Computed values

crystal	case	functional	remark	result
tetragonal SrTiO3	chromium at the titanium position, charge +1, spin 1/2, about C1 symmetry, nucleus: O with 1 Cr at 1.76 Å, 1 Ti at 2.26 Å and 3 Sr at 2.60 to 2.80 Å, 1.76 Å from the atom with the most spin	DD-PBE0 on HSE06 geometries	some of the distortion may be the host's own	isotropic ¹⁷O HFCC 4.65 MHz; electron–nuclear dipolar coupling constant T for ¹⁷O (A∥ = A_iso + 2T) -3.76 MHz; ¹⁷O quadrupole coupling constant -2.68 MHz; spin density integrated over the atom's Voronoi cell -0.067 electrons
the reaction Pt(CH2CHCH2)(CH2CHCH)* → Pt(CH2CHCH2)* + CH2CHCH* on Pt(111)	-	rev-vdW-DF2	-	transition-state Pt–C bond length for the bond being broken 2.64 Å; magnitude of the imaginary frequency at the transition state in the rigid-slab approximation 184 1/cm; Bader charge on the adsorbate in the transition state (net) 0.07 e; ZPE correction to the forward barrier -0.03 eV